Computed values

When a Zn atom (bonded to 4 O; 3.16 Å from the defect) at interstitial H (charge -1; as a hydroxyl; nearest metals Zn at 2.4 Å, Ga at 2.5 Å, Ga at 2.5 Å, In at 2.7 Å and Zn at 3.2 Å) in a-InGaZnO4 is calculated with HSE06 on r2SCAN geometries (remark: such values missed their lab check; a learned potential made the glass; metals trap two of the electrons, and in HSE06 such forms are almost never as stable as charge +1; includes a lasting rearrangement of the glass), the ⁶⁷Zn NQCC (C_Q) is -34.7 MHz.